Simulation summary

At the binary-encounter-Bethe (BEB) theory on G0W0 levels//ωB97X-D3(BJ) level, gaseous borazine (remark: not checked against measurements) shows a total ionisation cross section σ_ion for 100 eV electrons of 12.9 Å², a total ionisation cross section σ_ion for 200 eV electrons of 10.3 Å², a total ionisation cross section σ_ion for 500 eV electrons of 6.07 Å² and a total ionisation cross section σ_ion for 1000 eV electrons of 3.69 Å².

At the binary-encounter-Bethe (BEB) theory on G0W0 levels//ωB97X-D3(BJ) level, gaseous n-Si4H10 (name: tetrasilane) (remark: not checked against measurements) shows a total ionisation cross section σ_ion for 100 eV electrons of 16.6 Å², a total ionisation cross section σ_ion for 200 eV electrons of 12.1 Å², a total ionisation cross section σ_ion for 500 eV electrons of 6.58 Å² and a total ionisation cross section σ_ion for 1000 eV electrons of 3.87 Å².

At the binary-encounter-Bethe (BEB) theory on G0W0 levels//ωB97X-D3(BJ) level, gaseous HfCl3(OH) (name: trichloro(hydroxo)hafnium) (remark: not checked against measurements) shows a total ionisation cross section σ_ion for 100 eV electrons of 15.4 Å², a total ionisation cross section σ_ion for 200 eV electrons of 12.2 Å², a total ionisation cross section σ_ion for 500 eV electrons of 7.10 Å² and a total ionisation cross section σ_ion for 1000 eV electrons of 4.29 Å².

According to binary-encounter-Bethe (BEB) theory on G0W0 levels//ωB97X-D3(BJ), gaseous TeOCl2 (name: dichlorooxotellurium) (remark: not checked against measurements) has a total ionisation cross section σ_ion for 100 eV electrons of 12.2 Å², a total ionisation cross section σ_ion for 200 eV electrons of 9.53 Å², a total ionisation cross section σ_ion for 500 eV electrons of 5.51 Å² and a total ionisation cross section σ_ion for 1000 eV electrons of 3.32 Å².

At the binary-encounter-Bethe (BEB) theory on G0W0 levels//ωB97X-D3(BJ) level, gaseous Br2 (name: bromine) (remark: not checked against measurements) shows a total ionisation cross section σ_ion for 100 eV electrons of 7.84 Å², a total ionisation cross section σ_ion for 200 eV electrons of 5.83 Å², a total ionisation cross section σ_ion for 500 eV electrons of 3.24 Å² and a total ionisation cross section σ_ion for 1000 eV electrons of 1.92 Å².